the gas-phase dissociative electron attachment e⁻ + RhCp(PF3) → Rh(PF3)⁻ + Cp was studied in PBE0-D3(BJ)//ωB97X-D3(BJ) (remark: not checked against measurements; a ground state's spin is unsure), where its thermochemical reaction threshold ΔE(0 K) equals 1.56 eV.
Within B2GP-PLYP-D3(BJ)//ωB97X-D3(BJ), the gas-phase dissociative ionization e⁻ + SiMe2(vinyl) → SiMe(vinyl) + CH3⁺ + 2 e⁻ (remark: not checked against measurements) is found to have a thermochemical reaction threshold ΔE(0 K) of 12.37 eV.
the gas-phase dissociative electron attachment e⁻ + SeMe(NCO) → Se(NCO) + CH3⁻ was studied in PBE0-D3(BJ)//ωB97X-D3(BJ) (remark: not checked against measurements), where its thermochemical reaction threshold ΔE(0 K) equals 2.65 eV.
the gas-phase dissociative ionization e⁻ + TiCl4(NCMe) → TiCl3(NCMe) + Cl⁺ + 2 e⁻ (NCMe: acetonitrile) was studied in ωB97M-V//ωB97X-D3(BJ) (remark: not checked against measurements), where its thermochemical reaction threshold ΔE(0 K) equals 15.88 eV.
the gas-phase DEA reaction MoHCl3 + e⁻ → MoHCl2 + Cl⁻ was studied in CCSD(T)//ωB97X-D3(BJ) (remark: not checked against measurements), where its thermochemical reaction threshold ΔE(0 K) equals 0.35 eV.
Within CCSD(T)//ωB97X-D3(BJ), the gas-phase dissociative ionization e⁻ + Cu(OiPr) → Cu + OiPr⁺ (rearranged) + 2 e⁻ (remark: not checked against measurements) is found to have a thermochemical reaction threshold ΔE(0 K) of 8.56 eV.
the gas-phase dissociative electron attachment e⁻ + GeMe2(CF3) → GeMe2 + CF3⁻ was studied in r2SCAN-D4//ωB97X-D3(BJ) (remark: not checked against measurements; a structure keeps a stray imaginary mode), where its thermochemical reaction threshold ΔE(0 K) equals 0.64 eV.
Within ωB97M-V//ωB97X-D3(BJ), O atom elimination from NbO2F upon gas-phase electron capture to leave the NbOF⁻ anion (remark: not checked against measurements; a ground state's spin is unsure) is found to have a thermochemical reaction threshold ΔE(0 K) of 5.28 eV.
the gas-phase dissociative ionization e⁻ + Si(OH)(OEt)3 → Si(OH)(OEt)2 + OEt⁺ (rearranged) + 2 e⁻ was studied in r2SCAN-D4//ωB97X-D3(BJ) (remark: not checked against measurements), where its thermochemical reaction threshold ΔE(0 K) equals 11.38 eV.
Within r2SCAN-D4//ωB97X-D3(BJ), dissociative ionization of gas-phase NFCl2 by electron impact to give NFCl⁺ + Cl + 2e⁻ (remark: not checked against measurements) is found to have a thermochemical reaction threshold ΔE(0 K) of 12.17 eV.
the gas-phase ion-pair formation e⁻ + HfF4(SMe2) → HfF4⁻ + Me2S⁺ + e⁻ was studied in r2SCAN-D4//ωB97X-D3(BJ) (remark: not checked against measurements), where its thermochemical reaction threshold ΔE(0 K) equals 8.73 eV.
the gas-phase dissociative electron attachment e⁻ + PCl2(NHMe) → PCl(NHMe) + Cl⁻ was studied in r2SCAN-D4//ωB97X-D3(BJ) (remark: not checked against measurements), where its thermochemical reaction threshold ΔE(0 K) equals -0.11 eV.
Within CCSD(T)//ωB97X-D3(BJ), the gas-phase dissociative electron attachment e⁻ + GeH2Et2 → GeH2Et⁻ + C2H5 (remark: not checked against measurements) is found to have a thermochemical reaction threshold ΔE(0 K) of 1.77 eV.
the gas-phase DEA channel CF3OCHF2 + e⁻ → CF3O + CHF2⁻ (parent molecule: difluoromethyl trifluoromethyl ether) was studied in PBE0-D3(BJ)//ωB97X-D3(BJ) (remark: not checked against measurements), where its thermochemical reaction threshold ΔE(0 K) equals 3.83 eV.
the gas-phase dissociative electron attachment e⁻ + SiH3(tBu) → SiH2(tBu)⁻ + H was studied in B2GP-PLYP-D3(BJ)//ωB97X-D3(BJ) (remark: not checked against measurements), where its thermochemical reaction threshold ΔE(0 K) equals 2.64 eV.
I atom elimination from TeI4 upon gas-phase electron capture to leave the TeI3⁻ anion was studied in PBE0-D3(BJ)//ωB97X-D3(BJ) (remark: not checked against measurements), where its thermochemical reaction threshold ΔE(0 K) equals -2.50 eV.